Simulation summary

Crystal	Symmetry	Case	Functional	Remark	Result
GdMnGe2O7	Cmme	-	r2SCAN+U	-	r.m.s. amplitude of vibration of gadolinium parallel to the a axis at 298 K 0.066 angstrom; rms displacement of Gd along the b axis at 298 K 0.057 angstrom; rms vibrational amplitude of gadolinium in the c direction at 298 K 0.067 angstrom; r.m.s. amplitude of vibration of manganese parallel to the a axis at 298 K 0.087 angstrom; rms displacement of Mn along the b axis at 298 K 0.057 angstrom; rms vibrational amplitude of manganese in the c direction at 298 K 0.073 angstrom
LaNiBi	F4̄3m, cubic	-	DFT-r2SCAN	-	maximum Pockels coefficient r_max 3.65 pm/V; maximum electro-optic figure of merit n³r 344 pm/V; max. EO figure of merit n³r/εr (εr parallel to the field) 14.3 pm/V; refraction index 4.552
BaAg₂MgV₂O₈	P3̄, trigonal	CB electrons	r2SCAN + spin-orbit coupling	The electrons are so heavy that they may hop rather than move in bands, which the calculation assumes	Seebeck coefficient S at T = 600 K and doping concentration 1e+18 cm⁻³ -871 μV/K; Seebeck coefficient S at T = 600 K and doping concentration 1e+19 cm⁻³ -673 μV/K; Seebeck coefficient S at T = 600 K and doping concentration 1e+20 cm⁻³ -474 μV/K; Seebeck coefficient S at T = 600 K and doping concentration 1e+21 cm⁻³ -278 μV/K
CuPdF₄	P2₁/c, monoclinic	-	r2SCAN+rVV10	-	r.m.s. amplitude of vibration of copper parallel to the a axis at 298 K 0.088 angstrom; rms displacement of Cu along the b axis at 298 K 0.108 angstrom; rms vibrational amplitude of copper in the c direction at 298 K 0.136 angstrom; r.m.s. amplitude of vibration of palladium parallel to the a axis at 298 K 0.085 angstrom; rms displacement of Pd along the b axis at 298 K 0.100 angstrom; rms vibrational amplitude of palladium in the c direction at 298 K 0.109 angstrom